Computed values

## farringtonite-type Co₃(PO₄)₂ [No. 14]
r2SCAN+U results
elastic constant C44: 40.6 GPa
elastic constant C55: 31.0 GPa
elastic constant C66: 32.4 GPa
elastic constant C15: -5.9 GPa
elastic constant C25: 1.4 GPa
elastic constant C35: -14.8 GPa

## Al3 Si2 Tm2 [No. 12]
r2SCAN results
elastic constant C11: 204 GPa
elastic constant C12: 55.4 GPa
elastic constant C13: 32.6 GPa
elastic constant C22: 180 GPa
elastic constant C23: 69.1 GPa
elastic constant C33: 179 GPa

## IrZnB [P21/m]
r2SCAN results
elastic constant C11: 433 GPa
elastic constant C12: 105 GPa
elastic constant C13: 212 GPa
elastic constant C22: 302 GPa
elastic constant C23: 124 GPa
elastic constant C33: 357 GPa

## Ti2Ni-type Hf₂Rh
r2SCAN results
elastic constant C11: 223 GPa
elastic constant C12: 117 GPa
elastic constant C44: 49.8 GPa

## Tl₂Co(H₂P₂O₇)₂·2H₂O [No. 2]
r2SCAN+U results
elastic constant C44: 10.2 GPa
elastic constant C55: 6.1 GPa
elastic constant C66: 7.6 GPa
elastic constant C14: -0.2 GPa
elastic constant C15: 1.9 GPa
elastic constant C16: 7.3 GPa

## Cr1 O6 Y2 [No. 15]
r2SCAN results
elastic constant C44: 74.6 GPa
elastic constant C55: 37.1 GPa
elastic constant C66: 25.5 GPa
elastic constant C15: -19.4 GPa
elastic constant C25: 16.4 GPa
elastic constant C35: 12.7 GPa

## Ag2 F6 La1 [No. 12]
r2SCAN results
remark: elastically unstable
elastic constant C11: 47.8 GPa
elastic constant C12: 27.8 GPa
elastic constant C13: 48.4 GPa
elastic constant C22: 115 GPa
elastic constant C23: 30.6 GPa
elastic constant C33: 81.7 GPa

## plumboselite (Pb₃O₂(SeO₃))
r2SCAN+rVV10 results
elastic constant C11: 93.9 GPa
elastic constant C12: 32.3 GPa
elastic constant C13: 21.3 GPa
elastic constant C22: 46.5 GPa
elastic constant C23: 19.6 GPa
elastic constant C33: 86.3 GPa

## Ca2 Cd1 Pd2 [No. 71]
r2SCAN results
elastic constant C44: 17.7 GPa
elastic constant C55: 23.6 GPa
elastic constant C66: 30.9 GPa

## I6 K2 O18 Zr1 [No. 148]
r2SCAN results
elastic constant C15: 8.5 GPa

## C4 Cu1 N4 Ni1 [No. 63]
r2SCAN+rVV10 results
elastic constant C44: 0.6 GPa
elastic constant C55: 1.9 GPa
elastic constant C66: 13.4 GPa

## Na4CoTeO6 [P2/c]
r2SCAN+U results
elastic constant C46: -13.3 GPa

## Ba3 In4 Mg2 [No. 12]
r2SCAN results
elastic constant C11: 40.7 GPa
elastic constant C12: 23.9 GPa
elastic constant C13: 18.8 GPa
elastic constant C22: 64.5 GPa
elastic constant C23: 14.6 GPa
elastic constant C33: 50.5 GPa

## Bi2 Cu1 Pt7 Sb2 [No. 139]
r2SCAN results
elastic constant C11: 171 GPa
elastic constant C12: 103 GPa
elastic constant C13: 98.4 GPa
elastic constant C33: 206 GPa
elastic constant C44: 31.9 GPa
elastic constant C66: 65.8 GPa

## Ag2 Ba3 Zn4 [No. 12]
r2SCAN results
elastic constant C44: 7.7 GPa
elastic constant C55: 10.0 GPa
elastic constant C66: 7.9 GPa
elastic constant C15: -4.6 GPa
elastic constant C25: -5.3 GPa
elastic constant C35: -4.4 GPa

## Ba3Au3Ga [C2/m]
r2SCAN results
elastic constant C11: 43.7 GPa
elastic constant C12: 25.0 GPa
elastic constant C13: 23.0 GPa
elastic constant C22: 60.2 GPa
elastic constant C23: 28.7 GPa
elastic constant C33: 41.8 GPa

## C₄H₉N₄Sb [No. 2]
r2SCAN+rVV10 results
elastic constant C44: 8.8 GPa
elastic constant C55: 6.2 GPa
elastic constant C66: 10.1 GPa
elastic constant C14: 0.6 GPa
elastic constant C15: 0.0 GPa
elastic constant C16: -4.6 GPa

## Hf3 O8 Sr2 [No. 12]
r2SCAN results
elastic constant C44: 63.3 GPa
elastic constant C55: 57.8 GPa
elastic constant C66: 29.1 GPa
elastic constant C15: -5.2 GPa
elastic constant C25: -4.3 GPa
elastic constant C35: -25.2 GPa

## ordered Mg₀.₄Cd₀.₂Zn₀.₄Se [No. 44]
r2SCAN+rVV10 results
elastic constant C11: 90.5 GPa
elastic constant C12: 30.8 GPa
elastic constant C13: 49.1 GPa
elastic constant C22: 90.9 GPa
elastic constant C23: 50.0 GPa
elastic constant C33: 75.9 GPa

## B4 Hf1 V3 [No. 25]
r2SCAN results
elastic constant C44: 204 GPa
elastic constant C55: 201 GPa
elastic constant C66: 250 GPa

## Chevrel-phase PrMo₆S₈
r2SCAN results
elastic constant C11: 130 GPa
elastic constant C12: 51.6 GPa
elastic constant C13: 62.1 GPa
elastic constant C33: 245 GPa
elastic constant C44: 52.5 GPa
elastic constant C14: 11.3 GPa

## Ca2 Mg3 Ni2 [No. 12]
r2SCAN results
elastic constant C11: 70.4 GPa
elastic constant C12: 31.2 GPa
elastic constant C13: 27.2 GPa
elastic constant C22: 69.2 GPa
elastic constant C23: 50.3 GPa
elastic constant C33: 71.3 GPa

## Co1 Ni2 Te4 [No. 74]
r2SCAN results
elastic constant C44: 34.4 GPa
elastic constant C55: 37.0 GPa
elastic constant C66: 42.7 GPa

## O3 Sr1 Zr1 [No. 148]
r2SCAN results
elastic constant C11: 237 GPa
elastic constant C12: 123 GPa
elastic constant C13: 72.0 GPa
elastic constant C33: 159 GPa
elastic constant C44: 48.5 GPa
elastic constant C14: 7.7 GPa

## K2 N4 Ni1 O12 [No. 9]
r2SCAN+U results
elastic constant C11: 37.1 GPa
elastic constant C12: 15.0 GPa
elastic constant C13: 17.5 GPa
elastic constant C22: 28.4 GPa
elastic constant C23: 15.1 GPa
elastic constant C33: 36.2 GPa

## Bi1 Mo1 O8 Sc2 [No. 65]
r2SCAN results
elastic constant C44: 74.3 GPa
elastic constant C55: 89.7 GPa
elastic constant C66: 32.7 GPa

## Ge3 Lu3 Ni2 [No. 63]
r2SCAN results
elastic constant C44: 76.4 GPa
elastic constant C55: 75.6 GPa
elastic constant C66: 74.0 GPa

## Rh2 Sn1 Zr2 [No. 127]
r2SCAN results
elastic constant C11: 214 GPa
elastic constant C12: 126 GPa
elastic constant C13: 131 GPa
elastic constant C33: 217 GPa
elastic constant C44: 62.1 GPa
elastic constant C66: 51.8 GPa

## ramanite-(Cs) (CsB₅O₆(OH)₄·2H₂O)
r2SCAN+rVV10 results
elastic constant C46: -2.1 GPa

## Na2Mg(SO4)2·16H2O [P-1]
r2SCAN+rVV10 results
elastic constant C24: 1.5 GPa
elastic constant C25: 1.6 GPa
elastic constant C26: 0.9 GPa
elastic constant C34: -4.3 GPa
elastic constant C35: 1.7 GPa
elastic constant C36: 1.8 GPa

## Rb3SbS4 [Pnma]
r2SCAN+rVV10 results
elastic constant C11: 33.1 GPa
elastic constant C12: 15.6 GPa
elastic constant C13: 10.0 GPa
elastic constant C22: 28.6 GPa
elastic constant C23: 11.0 GPa
elastic constant C33: 29.8 GPa

## Ba1 Ca2 La1 Te4 [No. 10]
r2SCAN+rVV10 results
elastic constant C44: 36.0 GPa
elastic constant C55: 35.5 GPa
elastic constant C66: 26.2 GPa
elastic constant C15: -14.0 GPa
elastic constant C25: 14.7 GPa
elastic constant C35: 0.3 GPa